First-principles data

At the r2SCAN level, GaZnRh₂Sc₄ [R3̄m] (remark: metallic, and in good metals electrons carry most of the heat) shows a bulk-to-shear modulus ratio of 2.54, a longitudinal elastic wave velocity (vl) of 5.33 km/s, a S-wave velocity VS of 2.71 km/s, a mean sound velocity vm of 3.03 km/s, a Debye temperature of 348 K and a minimum lattice thermal conductivity κ_min of 0.89 W/m·K.
At the r2SCAN level, ScZr2Fe3 [P4/mmm] shows a D_calc of 6.68 g/cm3.